| compound | symmetry | case | functional | remark | result |
|---|---|---|---|---|---|
| Ba3TiO5 | I4/mcm | +1% isotropic strain within the (110) plane | rigid-ion Morse (force field) | - | E_strained − E_unstrained 1.239 meV per atom; mean in-plane stress (negative in compression) 1.077 GPa |
| α-quartz SiO2 | P3221 | +1% uniaxial strain along [0001] | PBEsol | - | E_strained − E_unstrained 0.273 meV per atom; σ (uniaxial, tension positive) 0.911 GPa |
| TiVSe2Te2 | - | 2D form, in-plane ε_xx = ε_yy = -1% | PET-OMat-S (machine-learned potential) | - | E_strained − E_unstrained 1.441 meV per atom; mean in-plane stress (σ_xx + σ_yy)/2 (negative in compression) -0.641 N/m |
| BaFe2PbO6 | P4/mmm | -1.6% isotropic strain within the (001) plane | PBE | doubtful | E_strained − E_unstrained 4.713 meV per atom |
| InGaAlAs3 | Cm | -0.5% uniaxial strain along [001] | GFN1-xTB (tight binding) | - | E_strained − E_unstrained 0.075 meV per atom; σ (uniaxial, tension positive) -0.207 GPa |
| MoGeSi | I4mm | +2.4% biaxial strain in the (001) plane | PBEsol | - | E_strained − E_unstrained 21.18 meV per atom; mean in-plane stress (negative in compression) 9.784 GPa |
| CdCl2 | - | sheet, +1% uniaxial strain in its plane, at right angles to a shortest lattice vector | SevenNet-0+D3(BJ) (machine-learned potential) | - | E_strained − E_unstrained 0.334 meV per atom; in-plane uniaxial stress (+ tensile, − compressive) 0.248 N/m |
| Ag3Bi2SbSe6 | P-3m1 | shear strain of +1.2% between the [1-100] and [0001] directions | PBE | - | E_strained − E_unstrained 0.205 meV per atom; τ_shear 0.226 GPa |
| LaYAl2O6 | R32 | +2% uniaxial strain along [0001] | PBE | - | E_strained − E_unstrained 4.187 meV per atom; σ (uniaxial, tension positive) 6.239 GPa |
| ordered MgSn0.5Ge0.5O3 | R3 | +1% (0001) biaxial strain, out-of-plane dimension fixed | rigid-ion Morse (force field) | - | E_strained − E_unstrained 2.965 meV per atom; mean in-plane stress (negative in compression) 4.342 GPa |
| CaCdMo2O8 | I-4 | +1% biaxial strain in the (100) plane, other dimensions held | SevenNet-l3i5 (machine-learned potential) | - | E_strained − E_unstrained 1.444 meV per atom; mean in-plane stress (negative in compression) 1.693 GPa |
| Ba3Si6N2O12 | P-3 | +1% strain applied along the [1-100] axis | PET-MAD-S 1.6 (machine-learned potential) | - | E_strained − E_unstrained 0.549 meV per atom; σ (uniaxial, tension positive) 1.279 GPa |
| Zr2TiGeO8 | Cm | +1% isotropic strain within the (100) plane | PET-OMAD-S (machine-learned potential) | - | E_strained − E_unstrained 1.659 meV per atom; mean in-plane stress (negative in compression) 2.022 GPa |
| AgLi3H8N4 | I-4 | +3% biaxial strain in the (001) plane, other dimensions held | MACE-MPA-0+D3(BJ) (machine-learned potential) | - | E_strained − E_unstrained 3.254 meV per atom; mean in-plane stress (negative in compression) 1.832 GPa |
| hexagonal perovskite cesium magnesium trichloride | - | -4.5% (0001) biaxial strain, out-of-plane dimension fixed | PBE | - | E_strained − E_unstrained 16.88 meV per atom; mean in-plane stress (negative in compression) -2.005 GPa |
| Ca4HfN4 | P-1 | +1% biaxial strain in the (100) plane | PET-OMat-S (machine-learned potential) | - | E_strained − E_unstrained 1.634 meV per atom; mean in-plane stress (negative in compression) 1.553 GPa |
| Ta5N6 | P63/mcm | -2% isotropic strain within the (0001) plane | PET-MAD-S 1.6 (machine-learned potential) | - | E_strained − E_unstrained 14.45 meV per atom; mean in-plane stress (negative in compression) -10.76 GPa |
| aluminium phosphate | I-4 | +2.4% strain applied along the [110] axis | PBEsol | - | E_strained − E_unstrained 0.567 meV per atom; σ (uniaxial, tension positive) 0.875 GPa |
| KCuH3 | I4/mcm | +1.2% uniaxial strain along [110] | PET-OMat-S+D3(BJ) (machine-learned potential) | - | E_strained − E_unstrained 0.131 meV per atom; σ (uniaxial, tension positive) 0.296 GPa |
| HfSnO4 | Cmmm | -2.25% (001) biaxial strain, out-of-plane dimension fixed | PBEsol | - | E_strained − E_unstrained 19.17 meV per atom; mean in-plane stress (negative in compression) -11.21 GPa |
| rock-salt lead(II) selenide | Fm-3m | -2% isotropic strain within the (111) plane | PBEsol | - | E_strained − E_unstrained 5.263 meV per atom; mean in-plane stress (negative in compression) -1.457 GPa |
| α-silver difluoride | Pbca | -3% strain applied along the [100] axis | r²SCAN+D3(BJ) | doubtful | E_strained − E_unstrained 1.602 meV per atom |
| Co4GeSi3 | R3 | +1% uniaxial strain along [1-100] | GFN1-xTB (tight binding) | - | E_strained − E_unstrained 0.686 meV per atom; σ (uniaxial, tension positive) 1.840 GPa |
| ordered MoSe0.5S1.5 | - | 2D form, uniaxial Δa/a_0 = +0.8%, with a the shortest lattice vector | PET-MAD-S 1.6+D3(BJ) (machine-learned potential) | - | E_strained − E_unstrained 0.662 meV per atom; in-plane uniaxial stress (+ tensile, − compressive) 0.909 N/m |